First-principles data

IrPt2NiSi4 (space group Pm) / DFT (LDA) / volume 13.7 Å^3/atom